We ran SevenNet-0 (machine-learned potential) on Ba4CdO5 (space group I4/mmm) and found that its formation energy from the elements is -2.22 eV/atom. We ran r2SCAN on Re3Bi2S3 (space group P-62m) (remark: doubtful: it includes the strain energy of another functional's geometry) and found that its formation energy from the elements is 0.59 eV/atom. When HfTaTi2Si4 (space group Pmmm) is calculated with LDA (remark: doubtful: it includes the strain energy of another functional's geometry), the formation energy from the elements is -0.50 eV/atom. When SnPbSi2O8 (space group Imm2) is calculated with PBEsol, the formation energy from the elements is -1.91 eV/atom. When GePb5C5Sn (space group Cm) is calculated with PBE (remark: doubtful: it includes the strain energy of another functional's geometry), the formation energy from the elements is 1.19 eV/atom. When CsPbSnI5 (space group Fmmm) is calculated with LDA (remark: doubtful: it includes the strain energy of another functional's geometry), the formation energy from the elements is -1.10 eV/atom. We ran PBE on Rb2Mn3GeAs4 (space group C222) and found that its formation energy from the elements is -0.29 eV/atom. When TaTe4 (space group P4/mcc) is calculated with PBE, the formation energy from the elements is -0.23 eV/atom.